rMS-RPBEl run on monoclinic Ni7PdAl4 (Pm) finished: density of states within about 0.4 eV of the Fermi level = 0.589 states/eV per atom
PET-OMat-S+D3(BJ) (machine-learned potential) run on monoclinic Al4SiO8 (C2/m) finished: volume = 9.6 Å³/atom
PET-OMAD-S (machine-learned potential) run on Pb4Sn3S7 (Imm2) finished: formation energy = -0.51 eV/atom
DFT-PBEsol run on tetragonal SrPb2SnTe4 (P4/mmm), [110], [001] shear strain component = +1.5% finished: hole mass (harmonic mean over directions) = 0.136 m_e, energy relative to the unstrained cell = 0.284 meV/atom, shear stress = 0.178 GPa